NpScK2Te4 (space group #10)
functional: r2SCAN+rVV10
mean electron effective mass: 0.65 electron masses

Ag5PSe4Br2 (space group #38)
functional: r2SCAN+rVV10
mean electron effective mass: 0.20 electron masses

Pb2Cs3I2Cl5 (space group #139)
functional: r2SCAN+rVV10
mean electron effective mass: 0.43 electron masses

CuYCaTeSe2 (space group #63)
functional: r2SCAN+rVV10
mean electron effective mass: 0.70 electron masses

apatite-type Os3Ba5O15Cl
functional: r2SCAN
mean electron effective mass: 24.00 electron masses

CrMgP2O7 (space group #5)
functional: r2SCAN+U
mean electron effective mass: 3.70 electron masses

Zr2SeS3 (space group #31)
functional: r2SCAN+rVV10
mean electron effective mass: 0.91 electron masses

Tb2LaTl3Te6 (space group #12)
functional: r2SCAN+rVV10
mean electron effective mass: 0.68 electron masses

MnK4Br6 (space group #167)
functional: r2SCAN+U+rVV10
mean electron effective mass: 0.41 electron masses

PdS6Br2 (space group #2)
functional: r2SCAN+rVV10
mean electron effective mass: 1.40 electron masses

NaClF6 (space group #12)
functional: r2SCAN+rVV10
mean electron effective mass: 2.60 electron masses

Na2CaNpTe4 (space group P2/m)
functional: r2SCAN+rVV10
mean electron effective mass: 2.90 electron masses